{"compound": "MnCu2Ga", "space_group": "Fm-3m", "system": "(110) surface, 6.2 Å film", "method": "BEEF-vdW", "D(E) averaged from about 0.2 eV below to about 0.2 eV above EF [states/eV per atom]": 0.437, "highest spin moment of any atom [μB]": 3.800}
{"compound": "LaIr", "space_group": "P63/mmc", "method": "vdW-DF-cx", "D(E) averaged from about 0.2 eV below to about 0.2 eV above EF [states/eV per atom]": 0.356, "average Fermi velocity [10⁵ m/s]": 5.076}
{"compound": "ZnAuPdMg", "system": "(110) thin film, approximately 13 Å thick, with Pt on the outermost Au sites", "method": "r2SCAN", "D(E) averaged from about 0.2 eV below to about 0.2 eV above EF [states/eV per atom]": 0.349}
{"compound": "WPt2", "space_group": "Cmcm", "system": "(001) surface, 11.3 Å film", "method": "MVS", "D(E) averaged from about 0.2 eV below to about 0.2 eV above EF [states/eV per atom]": 0.465}
{"compound": "TaCs2Br6(0001) surface", "space_group": "P-3m1", "system": "6.3 Å slab", "method": "MS0", "D(E) averaged from about 0.2 eV below to about 0.2 eV above EF [states/eV per atom]": 1.331}
{"compound": "NiRhTi2Sb2(11-20) surface", "space_group": "R3m", "system": "8.4 Å slab", "method": "LDA", "D(E) averaged from about 0.2 eV below to about 0.2 eV above EF [states/eV per atom]": 0.703}
{"compound": "HfNb2Si2", "space_group": "P4/mbm", "system": "(100) surface, 6.8 Å film", "method": "HISS+SOC", "D(E) averaged from about 0.2 eV below to about 0.2 eV above EF [states/eV per atom]": 0.638}
{"compound": "CaLaZnIn", "space_group": "F-43m", "system": "(110) surface, 5.3 Å film", "method": "vdW-DF3-opt1", "D(E) averaged from about 0.2 eV below to about 0.2 eV above EF [states/eV per atom]": 0.776}